{"compound": "Ca-Mg-In compound Ca3MgIn12", "space_group": "P4/mmm", "system": "neutral calcium vacancy (site 1 of 2), 32-atom cell, from the pure elements", "method": "r²SCAN", "remark": "doubtful", "E_form [eV]": 1.95}
{"compound": "Ca2PdCuP2", "space_group": "P-6m2", "system": "neutral Ca vacancy, 24-atom cell, from the pure elements", "method": "OFR2", "remark": "doubtful: it includes the strain energy of another functional's geometry", "E_form [eV]": 4.14}
{"compound": "LaB2C", "space_group": "R-3m", "system": "neutral B-on-C antisite, 48-atom cell, from the pure elements", "method": "r²SCAN", "E_form [eV]": 0.89}
{"compound": "Al6P2As3Sb", "space_group": "P3m1", "system": "neutral phosphorus-on-arsenic antisite (site 3 of 3), 48-atom cell, from the pure elements", "method": "MS0", "remark": "doubtful: it includes the strain energy of another functional's geometry", "E_form [eV]": -0.29}
{"compound": "Mg3HgS4 (magnesium mercury sulfide)", "space_group": "Cmmm", "system": "neutral sulfur vacancy (next to 1 Hg and 5 Mg), 32-atom cell, from the pure elements", "method": "r2SCAN+D3(BJ)", "E_form [eV]": 1.98}
{"compound": "Mo-Ru-Ir-Al compound Mo5RuIrAl", "space_group": "Pmm2", "system": "neutral molybdenum vacancy (site 1 of 3), 32-atom cell, from the pure elements", "method": "HSE06", "remark": "doubtful: it includes the strain energy of another functional's geometry", "E_form [eV]": 3.42}
{"compound": "Zn4Se3Te", "space_group": "Amm2", "system": "neutral Zn vacancy (next to 2 Se and 2 Te), 32-atom cell, from the pure elements", "method": "PBEsol", "E_form [eV]": 2.37}
{"compound": "Y-Ru-Zn compound YRuZn2", "space_group": "I4/mmm", "system": "neutral zinc vacancy, 32-atom cell, from the pure elements", "method": "HSE06", "remark": "doubtful: it includes the strain energy of another functional's geometry", "E_form [eV]": 0.89}
{"compound": "Rh-Pd-Cu compound RhPd2Cu9", "space_group": "P4/mmm", "system": "neutral rhodium vacancy, 48-atom cell, from the pure elements", "method": "vdW-DF2", "remark": "doubtful: it includes the strain energy of another functional's geometry", "E_form [eV]": -0.35}
{"compound": "MoSiC2", "space_group": "R3m", "system": "neutral Si vacancy, 28-atom cell, from the pure elements", "method": "SevenNet-0 (machine-learned potential)", "E_form [eV]": 4.89}
{"compound": "Pb5Sn3Te8 (lead tin telluride)", "space_group": "Cmmm", "system": "neutral lead vacancy (site 1 of 3), 32-atom cell, from the pure elements", "method": "PET-OMAD-S (machine-learned potential)", "E_form [eV]": 1.37}
{"compound": "FeCu4S4", "space_group": "I-42m", "system": "neutral Cu-on-S antisite, 36-atom cell, from the pure elements", "method": "SevenNet-0 (machine-learned potential)", "E_form [eV]": 2.21}
{"compound": "Ge6SSe4Te", "space_group": "P3m1", "system": "neutral tellurium vacancy, 48-atom cell, from the pure elements", "method": "LDA", "remark": "doubtful: it includes the strain energy of another functional's geometry", "E_form [eV]": 2.81}
{"compound": "Mo-Cr-Pt compound MoCr4Pt", "space_group": "F-43m", "system": "neutral molybdenum-on-platinum antisite, 24-atom cell, from the pure elements", "method": "r2SCAN+SOC", "E_form [eV]": 0.65}
{"compound": "Ta-Mo compound TaMo7", "space_group": "P4/mmm", "system": "neutral molybdenum vacancy (site 4 of 4), 32-atom cell, Ta-rich", "method": "HSE06", "remark": "doubtful: it includes the strain energy of another functional's geometry", "E_form [eV]": 3.84}
{"compound": "In3Ga2Sb5", "space_group": "Cm", "system": "neutral Ga interstitial, 30-atom cell, from the pure elements", "method": "MACE-MPA-0 (machine-learned potential)", "E_form [eV]": 0.96}
{"compound": "ZrRhCuSi2 (zirconium rhodium copper silicide)", "space_group": "I-4m2", "system": "neutral zirconium-on-copper antisite, 25-atom cell, from the pure elements", "method": "r²SCAN", "E_form [eV]": 0.48}
{"compound": "Ba-Rh-Au-Cu compound Ba8RhAu2Cu", "space_group": "P2/m", "system": "neutral barium vacancy (next to 2 Au and 1 Rh), 24-atom cell, from the pure elements", "method": "PBEsol", "E_form [eV]": 1.93}
{"compound": "Mg-Hf-Ni-Bi compound MgHfNi2Bi2", "space_group": "Fdd2", "system": "neutral hafnium self-interstitial, 24-atom cell, from the pure elements", "method": "r²SCAN", "remark": "doubtful", "E_form [eV]": 3.25}
{"compound": "Hf-Fe-Ir compound Hf2FeIr", "space_group": "P4/mmm", "system": "neutral iron-on-iridium antisite, 32-atom cell, from the pure elements", "method": "MACE-MPA-0 (machine-learned potential)", "E_form [eV]": 1.10}
{"compound": "La8P3NTe4", "space_group": "R-3m", "system": "neutral lanthanum vacancy (next to 3 P and 3 Te), 32-atom cell, from the pure elements", "method": "r2SCAN+SOC", "remark": "doubtful: it includes the strain energy of another functional's geometry", "E_form [eV]": 3.77}
{"compound": "V-Cr compound VCr3", "space_group": "P4/mmm", "system": "neutral vanadium vacancy, 32-atom cell, V-rich", "method": "AM05", "remark": "doubtful: it includes the strain energy of another functional's geometry", "E_form [eV]": 4.29}
{"compound": "Ti5Hf2C2N5", "space_group": "C2/m", "system": "neutral hafnium-on-titanium antisite (site 1 of 3), 42-atom cell, from the pure elements", "method": "r2SCAN+SOC", "remark": "doubtful: it includes the strain energy of another functional's geometry", "E_form [eV]": 0.04}
{"compound": "Sc-Co-Al compound ScCo4Al8", "space_group": "I4/mmm", "system": "neutral cobalt-on-aluminum antisite (next to 6 Al and 4 Co), 26-atom cell, from the pure elements", "method": "SCAN+rVV10", "remark": "doubtful: it includes the strain energy of another functional's geometry", "E_form [eV]": 0.72}